Computed values

We ran r²SCAN+rVV10 on a Cl atom (bonded to 3 Rh of the surface) of reacted NbCl5 (split into Cl4Nb (on Rh) and Cl (on Rh)) on bare (111)-oriented rhodium surface (coverage 1.01 per nm²) (remark: other products may be lower) and found that its d_min(Cl_ads–Rh_surf) is 2.37 Å, its d_max(Cl–Rh_surf) is 2.45 Å and its Δz above the uppermost heavy atom of the adsorbate-free surface is 1.8 Å.